| Crystal | Space group | System | Method | Result |
|---|---|---|---|---|
| cesium hexaiodostannate double perovskite | - | uniaxial ε_[111] = -2.25%, ε_⊥ = 0 | PBE | total energy per atom referenced to zero strain 1.140 meV atom⁻¹; axial stress under uniaxial loading (tensile positive) -0.337 GPa |
| AlInO3 | R3c | -1.5% uniaxial strain along [11-20] | MACE-MPA-0 (machine-learned potential) | total energy per atom referenced to zero strain 1.950 meV atom⁻¹; axial stress under uniaxial loading (tensile positive) -3.930 GPa |
| Cs2TiCl6 | Fm-3m | +2.25% shear strain between [110] and [001] | PBE | total energy per atom referenced to zero strain 0.267 meV atom⁻¹; shear stress τ 0.116 GPa |
| Ga₄NP₃ | No. 115 | shear strain of +2.25% between the [100] and [001] directions | PET-OMAD-S (machine-learned potential) | total energy per atom referenced to zero strain 1.846 meV atom⁻¹; shear stress τ 1.493 GPa |
| Pd6Ge2Si | P-62m | +3.6% biaxial strain in the (0001) plane | PET-MAD-S 1.6 (machine-learned potential) | total energy per atom referenced to zero strain 7.791 meV atom⁻¹; mean biaxial stress (tension positive) 2.165 GPa |
| HfMoN₂ | No. 164 | (112̄0) plane strained biaxially by +1% | PET-MAD-S 1.6 (machine-learned potential) | total energy per atom referenced to zero strain 3.591 meV atom⁻¹; mean biaxial stress (tension positive) 5.283 GPa |
| ordered Sc₀.₅Ga₀.₅N | No. 166 | uniaxial ε_[0001] = +1.5%, ε_⊥ = 0 | MACE-MPA-0 (machine-learned potential) | total energy per atom referenced to zero strain 2.695 meV atom⁻¹; axial stress under uniaxial loading (tensile positive) 5.398 GPa |
| ordered Ga₀.₂Al₀.₈As | No. 8 | uniaxial strain ε = -1% along [001] | GFN1-xTB (tight binding) | total energy per atom referenced to zero strain 0.665 meV atom⁻¹; axial stress under uniaxial loading (tensile positive) -0.961 GPa |
| ordered Sn₀.₅Ge₀.₅O | - | ultrathin sheet, +2.4% uniaxial strain along the shortest lattice vector | PBE | total energy per atom referenced to zero strain 1.665 meV atom⁻¹; uniaxial stress as force per unit width (positive for tension) 0.753 N/m |
| Fe₅Mn | No. 10 | (010) plane strained biaxially by +1% | MEAM (force field) | total energy per atom referenced to zero strain 2.355 meV atom⁻¹; mean biaxial stress (tension positive) 3.138 GPa |
| GeSiO4 | C2 | -1.5% uniaxial strain along [001], other dimensions held | PET-OMat-S (machine-learned potential) | total energy per atom referenced to zero strain 0.931 meV atom⁻¹; axial stress under uniaxial loading (tensile positive) -1.190 GPa |
| mercury telluride | No. 216 | uniaxial strain ε = +2.4% along [001] | PBE+D3(BJ) | total energy per atom referenced to zero strain 1.140 meV atom⁻¹; axial stress under uniaxial loading (tensile positive) 0.478 GPa |
| PbSSnTe | No. 31 | (010) plane strained biaxially by -1% | rev-vdW-DF2 | total energy per atom referenced to zero strain 1.634 meV atom⁻¹; mean biaxial stress (tension positive) -0.865 GPa |
| Mo₂Re₂S₁₀W | - | ultrathin sheet, +2.4% in-plane biaxial strain | PET-OMat-S (machine-learned potential) | total energy per atom referenced to zero strain 15.25 meV atom⁻¹; average in-plane stress (tensile positive) 3.288 N/m |
| HfSnSe2S2 | - | sheet, +0.8% uniaxial strain in its plane, at right angles to a shortest lattice vector | PET-OMat-S+D3(BJ) (machine-learned potential) | total energy per atom referenced to zero strain 0.430 meV atom⁻¹; uniaxial stress as force per unit width (positive for tension) 0.423 N/m |
| ordered Ge₂.₅Si₀.₅N₄ | No. 6 | uniaxial strain ε = -2% along [001] | PBE | total energy per atom referenced to zero strain 3.357 meV atom⁻¹; axial stress under uniaxial loading (tensile positive) -4.207 GPa |